Simulation summary

the reaction CH3OH* → CH3* + OH* on Mo(110) precovered with 2.3 acac per nm², 1.75 nm² cell, acac: acetylacetonate by RPBE//rev-vdW-DF2 (remark: not checked against measurements; the layer rearranges into a lower form than its reference; the layer has a lower arrangement that the search missed) => reaction energy E<sub>rxn</sub>, non-interacting separate adsorbates -1.41 eV
single CuInP<sub>2</sub>S<sub>6</sub>-type layer of CuScP<sub>2</sub>Se<sub>6</sub>, in a form with the mobile ion in the middle plane, moved towards the phosphorus, on the polar form's lattice by r2SCAN (remark: not checked against measurements) => total energy minus that of the polar form 60.51 meV per 10-atom cell
amorphous SiC:H with a hydrogen content of 42 at.% (simulation cell Si<sub>40</sub>C<sub>44</sub>H<sub>60</sub>), reaction Si-H + CH3OH → Si-OCH3 + H2 of one molecule with one Si-H bond, one representative scissile bond of 1.49 Å, first coordination shells: 1 H and 3 C around the attacked Si, 1 Si around the leaving H by r²SCAN on r²SCAN+rVV10 geometries (remark: barely checked against measurements; the glass is a bond-switching model; probably about 0.2 eV too low, to judge by coupled cluster on molecules) => barrier height ΔE‡ relative to the infinitely separated molecule and glass 2.88 eV, activation energy relative to the molecule's lowest-energy state next to the bond 1.91 eV
sphalerite (ZnS), Mn interstitial (Mn<sub>i</sub>) by r²SCAN with HSE06 band edges (remark: a lower state may be missing; such peaks were too low in GaN) => luminescence band maximum for radiative capture of a hole by the defect with charge +1 1.16 eV
bare Rh(111), gain peak (mostly the antisymmetric C-H stretch of CH3 bonded to Si; the higher in wavenumber of 2 such) in the infrared difference spectrum (after less before, reacting groups only, field normal to the surface, 20 cm-1 line width) of the step SiMe3(NMe2) → SiMe3* + NMe2*, 1.0 nm² cell by r²SCAN+rVV10 (remark: not checked against measurements; the product may have lower forms) => height-matched single-line IR intensity gained per simulation cell 17 km/mol
clean monoclinic HfO<sub>2</sub>(001) surface, Al atom (in AlCl2; bonded to 2 Cl, and to 2 O of the surface) of reacted AlCl3 (split into AlCl2 (on Hf and O) and Cl (on Hf)), surface concentration Γ = 0.95 nm⁻² by PBEsol ΔSCF on r²SCAN+rVV10 geometries (remark: its lab check passed, but had no case like this; the surface is metastable, as it has a lower form; its calibration, in a metal, may not carry over; other products may be lower) => Al 2p3/2 core ionization energy (relative to the vacuum level of the surface with no adsorbate, calibrated using one experimental peak) 79.30 eV
gaseous BF3(OH2), name: aquatrifluoroboron by binary-encounter-Bethe (BEB) theory on Hartree-Fock orbitals with an ωB97M-V threshold (remark: not checked against measurements; its ionization threshold is unsure) => total ionisation cross section σ<sub>ion</sub> for 15 eV electrons 0.0305 Å²
TiSi<sub>2</sub>O<sub>6</sub> (amorphous), one CH4 molecule, site of lowest insertion energy in one supercell, nearest atom of the unperturbed glass 3.2 Å from its center, tightest contact H–O 2.72 Å, thermal motion neglected by r²SCAN+rVV10 (remark: a learned potential made the glass) => 7th highest harmonic normal-mode frequency of the gas species with the glass network fixed 1320 cm⁻¹, 8th highest harmonic normal-mode frequency of the gas species with the glass network fixed 1310 cm⁻¹, 9th highest harmonic normal-mode frequency of the gas species with the glass network fixed 1300 cm⁻¹, 10th highest harmonic normal-mode frequency of the gas species with the glass network fixed 220 cm⁻¹, 11th highest harmonic normal-mode frequency of the gas species with the glass network fixed 160 cm⁻¹, 12th highest harmonic normal-mode frequency of the gas species with the glass network fixed 150 cm⁻¹
amorphous phase of In-Ga-Zn-O with 1:4:1 cation stoichiometry, O atom (neighbours Ga at 1.80 Å (which has 4 O), Ga at 1.81 Å (4 O), Ga at 2.00 Å (4 O); 2.34 Å from the defect) at interstitial H (charge -1; as H on metal; nearest metals Ga at 1.6 Å, Zn at 1.8 Å, Ga at 2.8 Å, Ga at 2.9 Å and Ga at 3.0 Å) by LAK on r²SCAN geometries (remark: such values missed their lab check; a learned potential made the glass; usually not the lowest form at this charge) => ¹⁷O NMR quadrupolar coupling parameter C_Q 5.48 MHz, EFG asymmetry parameter η 0.70
alpha-Al<sub>2</sub>O<sub>3</sub>, N–Mg complex (NO–MgAl), charge +3, spin 1/2, about C1 symmetry, nucleus: O with 3 Al at 1.83 to 1.90 Å and 1 Mg at 1.89 Å, 2.68 Å from the atom with the most spin by PBEsol on HSE06 geometries => isotropic ¹⁷O HFCC -1.94 MHz, ¹⁷O anisotropic hfi parameter (A∥ − a)/2 -2.70 MHz, nuclear quadrupole coupling constant of ¹⁷O -2.12 MHz, atomic spin population (Voronoi partitioning) 0.015 electrons
orthorhombic TiSi<sub>2</sub> [Cmcm], freestanding 1.58-nm-thick (010)-oriented thin film, 11 atomic layers thick, terminated on each side by Si 1.99 Å above the next Ti plane before relaxation, current in the [001] direction at 300 K by PBEsol on rescaled r²SCAN geometries (remark: not checked against measurements) => G<sub>ball</sub>/W 10.8 G₀/nm, ballistic electrical conductance divided by cross-section area 0.532 ×10¹⁵ S/m², (G<sub>bal</sub>/A)/(G<sub>bal</sub>/A)_bulk 1.39, fraction of bulk conductivity at the same constant scattering time 1.32
the reactant complex of the gas-phase ligand exchange TaH3Br2 + SiH4 → TaH4Br + SiH3Br, singlet by ωB97M-V//ωB97X-D3(BJ) (remark: not checked against measurements) => H<sub>rel</sub> (298 K, separated reactants as zero) -19.5 kJ/mol
zinc-blende SiGe, vacancy–Sn complex (VSi–SnGe), an ordered alloy, charge -1, spin 1/2, about Cs symmetry, nucleus: Si with 4 Ge at 2.39 to 2.40 Å, 7.14 Å from the atom with the most spin, mean of 2 alike by HSE06 (remark: sensitive to the k-mesh; the isotropic part lacks core polarization) => isotropic ²⁹Si hyperfine parameter A<sub>iso</sub> -4.94 MHz, anisotropic HF interaction constant b for ²⁹Si (defined by A∥ = a + 2b) -1.75 MHz
HfZrO<sub>4</sub> [Pc], W–N complex (WHf–NO), polar orthorhombic phase, Hf and Zr in alternate (001) planes, charge 0, spin 1/2, on the O site with 2 Hf and 1 Zr at a mean 2.11 Å, about C1 symmetry, nucleus: W with 1 N at 1.77 Å and 5 O at 1.99 to 2.30 Å, part of the defect and with the most spin by r²SCAN on HSE06 geometries => atomic spin population (Voronoi partitioning) 0.772 electrons
trigonal W<sub>2</sub>C [P-31m], vacancy-mediated migration of Fe, replacing tungsten, with a tungsten-site vacancy as its partner by r2SCAN => Bader charge on Fe at the saddle point 0.53 e, μ(Fe) at the transition state 2.55 Bohr magnetons, transition-state relaxation volume -6.2 Å³, minimum Fe-C distance at the transition state 2.02 Å, minimum Fe-W distance at the transition state 2.55 Å
substrate-free Hf<sub>0.5</sub>Zr<sub>0.5</sub>O<sub>2</sub> film with a thickness of 6 cation layers, cut parallel to the (001) plane of the polar Pca21 crystal, polar axis ∥ c, Hf–Zr alternating planes, 1×2 cell, 2(OH⁻ on +P face + H⁺ on −P face), 2 Lu on Hf and 1 V_O per 53 Å² cell, dopants at the +P surface, in its outermost cation layer by r²SCAN+rVV10 (remark: not checked against measurements; includes a lasting rearrangement of the host) => mean doping-induced bond-vector change in cation layer 1 from the positive polar face 0.52 Å, mean doping-induced bond-vector change in cation layer 2 from the positive polar face 0.22 Å, mean doping-induced bond-vector change in cation layer 3 from the positive polar face 0.07 Å, mean doping-induced bond-vector change in cation layer 4 from the positive polar face 0.02 Å, mean doping-induced bond-vector change in cation layer 5 from the positive polar face 0.01 Å, mean doping-induced bond-vector change in cation layer 6 from the positive polar face 0.00 Å